Simulation summary

r2SCAN gives an O atom (bonded to 3 Ga; 3.20 Å from the defect) at an O vacancy (charge 0; the missing O was bonded to 2 In and 1 Zn; nearest metals In at 1.8 Å, In at 1.9 Å, Zn at 2.0 Å, Ga at 3.0 Å and Zn at 3.4 Å) in a-InGaZnO4 (cooling rate 3 K/ps) (remark: not checked against measurements; a learned potential made the glass; with the core hole its sign may differ) an initial-state oxygen 1s core-electron binding energy minus its mean value in the film without defects of 1.24 eV and an initial-state ΔBE(O 1s) vs. the same atom without the defect of 0.25 eV.